r2SCAN+U run on Na3NiCO7P (P21/m), T = 300 K finished: lattice thermal conductivity within one 100 nm grain (a) = 1.9 W/(m K), lattice thermal conductivity within one 100 nm grain (b) = 2.3 W/(m K), lattice thermal conductivity within one 100 nm grain (c) = 1.8 W/(m K)